1. Si–N bond scission by aqueous HF/H3PO4 in the SiN_x model cluster Si(NH2)2(OH)-NH2, 3 further explicit waters, etchant at 1 mol/L, its parts already together, associative path: PBE0-D3(BJ)/SMD//B3LYP-D4 (remark: this method missed its lab check; the change with temperature is unreliable; ωB97M-V's Si-N barriers are far below those from measured etch rates) log10 of the Eyring rate per bond in s⁻¹ (80 °C, 1 mol/L of preassociated etchant) 6.6, log10 of the Eyring rate per bond in s⁻¹ (160 °C, 1 mol/L of preassociated etchant) 7.9
2. GaAl3P4 [P-43m], Y on Ga's site, an ordered alloy, in the growth that favours it most, with chemical potentials relative to the elements of -2.7 eV for Y and 0 eV for Ga: r²SCAN with HSE06 band edges (remark: not converged with the cell's size; not checked against measurements) formation energy with Fermi level at valence band top (charge 0) 2.22 eV, formation energy with Fermi level in mid gap 2.22 eV
3. a-InGaZnO4 model prepared by cooling at 270 K/ps, Ga atom (bonded to 4 O; 2.97 Å from the defect) at interstitial H (charge -1; as a hydroxyl; nearest metals Zn at 2.3 Å, Zn at 2.4 Å, In at 3.0 Å, Ga at 3.0 Å and In at 3.0 Å): HSE06 on r²SCAN geometries (remark: such values missed their lab check; a learned potential made the glass; metals trap two of the electrons, and in HSE06 such forms are almost never as stable as charge +1) quadrupole coupling C_Q of ⁷¹Ga 16.1 MHz
4. reaction Rh(MeCp)(chd)* + H* → Rh(chd)* + MeCpH* on Rh(211), MeCpH: 1-methylcyclopentadiene, chd: 1,3-cyclohexadiene: harmonic transition-state theory on optB88-vdW//rev-vdW-DF2 (remark: the same calculation in rev-vdW-DF2 missed its lab check on barriers; the saddle is only one stage's, and another may be higher; a lower path, on which other bonds change too, may exist; DFT didn't follow the whole path) log10 of the backward rate constant in s⁻¹ (300 °C, per site at unit coverages) -11.4